Calculated properties

Si at the Σ9 (114)[1-10] symmetric tilt grain boundary in bcc Mo, one solute atom per 0.84 nm² / PBEsol (remark: the same calculation in r2SCAN missed its lab check) / impurity segregation energy from substitutional solution in bulk molybdenum, energetically most favourable site (negative if bound): -1.20 eV